{"formula": "orthorhombic Cu₈SiSe₆", "case": "substitutional phosphorus impurity at the silicon site (P_Si)", "xc": "HSE06", "remark": "By its imaginary polar vibration the perfect crystal would distort at 0 K, and these numbers are for the undistorted form", "(+/-) charge transition level above the VBM [eV]": 1.13, "(+/-) charge transition level below the CBM [eV]": 0.16}
{"formula": "Li₃HfV₂Se₆", "sg": "C2/m", "xc": "HSE06", "calculated smallest direct gap [eV]": 1.20, "calculated Eg^SOC [eV]": 1.17}